DFT results

Crystal, Symmetry, Method, Result
Nb2RuAu, P4/mmm, r2SCAN meta-GGA, mean Bader atomic volume of niobium 13.9 Å³; mean Bader atomic volume of ruthenium 17.6 Å³; mean Bader atomic volume of gold 19.9 Å³
TiV3Al2, P4/nmm, r2SCAN meta-GGA, mean Bader atomic volume of titanium 12.1 Å³; mean Bader atomic volume of vanadium 14.8 Å³; mean Bader atomic volume of aluminum 16.9 Å³
Ba3MgIn2, P4/mmm, r2SCAN meta-GGA, mean Bader atomic volume of barium 32.9 Å³; mean Bader atomic volume of magnesium 46.2 Å³; mean Bader atomic volume of indium 47.0 Å³
Ag2PdCr2O6, C2/m, r2SCAN+U, mean Bader atomic volume of silver 22.3 Å³; mean Bader atomic volume of palladium 11.0 Å³; mean Bader atomic volume of chromium 7.7 Å³; mean Bader atomic volume of oxygen 12.1 Å³